Computed values

Cu (001)/Sb2O3 (100) (valentinite structure)
functional: r2SCAN+rVV10 with HSE06 band edges
n-SBH: 1.10 eV

R-3m NiBr2 (0001)/R-3c Al2O3 (0001) interface
functional: r2SCAN+rVV10
work of separation: 0.359 J m-2
closest atomic contact across the interface: 2.83 Å
interface dipole potential: -0.556 eV

P42/nmc ZrO2 (001) grown on I4/mcm Ba3TiS5 (001)
functional: r2SCAN+rVV10 with HSE06 band edges
barrier height for holes going from ZrO2 to Ba3TiS5: -3.20 eV
barrier height for electrons going from Ba3TiS5 to ZrO2: 0.292 eV

Im-3m Nb (110)/R-3m CaCN2 (01-12) interface
functional: r2SCAN+rVV10
remark: this method failed a lab check: work of separation
work of separation: 1.12 J m-2

monolayer antimonene supported on RuO2 (110)
functional: r2SCAN+rVV10 with HSE06 band edges
remark: the sheet didn't stay whole; this method failed a lab check: a barrier's change between two contacts, against spectra
n-SBH: 1.07 eV
p-SBH: 0.404 eV

interface between Ti3Ta and a-Al2O3
functional: r²SCAN
remark: a learned potential made the glass; this method failed a lab check: effective work function on HfO₂
effective workfunction Φ_eff: 3.72 eV

Au(001) on MgF2(110) (rutile structure)
functional: r2SCAN+rVV10
remark: this method failed a lab check: a work of adhesion's change between two substrates
work of separation: 0.490 J m-2
work of adhesion (capped at twice the metal surface energy): 0.487 J m-2
equilibrium wetting angle θeq: 131 degrees

I4/mmm Rb2CaH4 (001) grown on F-43m InP (110)
functional: r2SCAN+rVV10 with HSE06 band edges
barrier height for holes going from Rb2CaH4 to InP: -0.679 eV
barrier height for electrons going from InP to Rb2CaH4: 2.37 eV

NiGe/Ga2AsP (001)
functional: r2SCAN with HSE06 band edges
remark: this method failed a lab check: a barrier's change between two contacts on one III–V crystal; this method failed a lab check: a barrier's change between two nitrides or other such compounds on Si or Ge
n-SBH: 1.09 eV
p-SBH: 0.715 eV

CaGe/Si (111)
functional: r2SCAN with HSE06 band edges
n-SBH: 0.648 eV
p-SBH: 0.471 eV

BiSc4Te3 in I4/mmm
functional: r2SCAN+rVV10
ΔHf: -1.19 eV atom⁻¹

F-43m BP(110) on R-3m AgScO2(01-12), fit 4
functional: r2SCAN+rVV10
work of separation: 1.60 J m-2
closest atomic contact across the interface: 1.42 Å
interface dipole potential: 1.58 eV